DFT results

Q: What does r2SCAN give for Hg3 Sn3 Th2 (Pmmm, no. 47)?
A: The real relative permittivity (n² − k²) at 633 nm is -11 and the dielectric loss factor ε″ at 633 nm wavelength is 18.

Q: What does r2SCAN give for Au2 Pd9 Y1 (P4/mmm, no. 123)?
A: The real relative permittivity (n² − k²) at 633 nm is -8.3 and the dielectric loss factor ε″ at 633 nm wavelength is 16.

Task: estimate the r²SCAN+rVV10 result for BaAu2BiAs (P21/m).
Answer: real relative permittivity (n² − k²) at 633 nm 3.5 and dielectric loss factor ε″ at 633 nm wavelength 17

Q: What does r²SCAN+rVV10 give for S2 Sb1 Te3 Y6 (C2/m, no. 12)?
A: The real relative permittivity (n² − k²) at 633 nm is -0.21 and the dielectric loss factor ε″ at 633 nm wavelength is 7.1.